Calculated properties

Task: estimate the r2SCAN meta-GGA result for defect complex V_O + 2 H near the heterointerface of an amorphous HfO₂ film on amorphous InGa₃Zn₂O₈ (at a depth of 2.0 Å in amorphous HfO₂ from interface 1) (remark: one site in one model; one charge is only metastable; the passivant doesn't stay bonded at the defect; includes a wider rearrangement of the stack; the same calculation in HSE06 missed its lab check).
Answer: E(+4/+2) − EV, with EV of amorphous InGa₃Zn₂O₈ 2.65 eV